Formula & System & Functional & Remark & Segregation energy E$_{seg}$ (zero: solute substituting in bulk Al$_3$Sc, negative: bound) [eV] \\
\hline
Ni substituting for Sc at the Σ5 (210)[001] symmetric tilt grain boundary in L1_2-Al$_3$Sc & substituting on the most compressed Sc site, one solute atom per 1.12 nm² & r2SCAN & not checked against measurements; the solute relaxes over 1 Å off that site & -1.21 \\